Computed values

formula  symmetry  case  functional  result
monoclinic Pt₂PdB₂  Cc, no. 9  -  DFT (r2SCAN)  volume 12 Å³/atom
La4ScIn3  I4/mmm  -  DFT (r2SCAN)  elastic stiffness C11 64.1 GPa; elastic stiffness C12 11.6 GPa; elastic stiffness C13 42.3 GPa; elastic stiffness C33 78.1 GPa; elastic stiffness C44 38.5 GPa; elastic stiffness C66 8.4 GPa
orthorhombic Pt₄Sc₅Si₆  Immm, no. 71  -  DFT (r2SCAN)  ρ × λ (worst axis) 76.6 ×10⁻¹⁶ Ω m²
trigonal Al₂Mg₂Se₅  P3̄m1, no. 164  -  r2SCAN+rVV10  abs(CQ) for Al 8.21 MHz; max. NQR freq. (Al) 2.46 MHz
C10H7F3O3  P-1  -  r2SCAN+rVV10  elastic stiffness C45 1.2 GPa; elastic stiffness C46 -1.6 GPa; elastic stiffness C56 1.1 GPa
orthorhombic UNiPb₂S₅  Cmc2₁, no. 36  -  DFT (r2SCAN)  n(Pb 6s) per atom summed over filled states 1.9; band center ε_6s − EF of occupied Pb states -7.74 eV; n(Pb 6p) per atom summed over filled states 1.4; n(Ni 3d) per atom summed over filled states 8.5; band center ε_3d − EF of occupied Ni states -2.56 eV; n(U 6d) per atom summed over filled states 2.5
monoclinic ZrAuRbS₃  P2₁/m, no. 11  -  r2SCAN+rVV10  b-axis hole effective mass 0.43 m_0; valence-band hole effective mass at an angle of 5° to a 2.1 m_0; mh at 5° to the (001) plane normal 5.6 m_0
β-tin(II) pyrophosphate  P1̄, no. 2  -  DFT (r2SCAN)  avg. Bader vol. (Sn) 24.7 Å^3; avg. Bader vol. (P) 2.9 Å^3; avg. Bader vol. (O) 15.9 Å^3
SmCuW2O8  P-1  -  DFT (r2SCAN)  modulus of rigidity (G) 45.1 GPa; Young's modulus (Y) 118 GPa; Poisson's ratio 0.31; volumetric mass density 7.58 g/cm^3; bulk modulus (K) 95.8 GPa; universal anisotropy factor AU 0.58
SrYCu2  Amm2  -  DFT (r2SCAN)  volume 25 Å³/atom
monoclinic copper(II) hexafluorotitanate  C2/c, no. 15  -  r2SCAN+U  E_form -3.0 eV per atom
orthorhombic ZrCuCsSe₃  Cmcm, no. 63  -  r2SCAN+rVV10 shifted to the HSE06 gap  index of refraction along a at a wavelength of 589 nm 3.66; refractive index n along [010] at λ = 589 nm 2.67; refractive index nc at 589 nm 3.65
monoclinic C₄H₄F₃LiO₆S  P2₁/c, no. 14  -  r2SCAN+rVV10  E_form -1.2 eV per atom
monoclinic Ga₂SrI₄  C2/m, no. 12  -  r2SCAN+rVV10  electron effective mass 0.43 m_0
orthorhombic Mg₂PN₃  Cmc2₁, no. 36  -  DFT (r2SCAN)  electron effective mass 0.41 m_0
Pd8PtSb2  Immm  121Sb Mössbauer spectrum  DFT (r2SCAN)  Sb Mössbauer shift δ (w.r.t. InSb) 1.83 mm/s; Sb quadrupole coupling constant 0.48 mm/s; Vzz at the Sb nucleus -1.10 ×10²¹ V/m²; Sb quadrupolar asymmetry parameter ηQ 0.82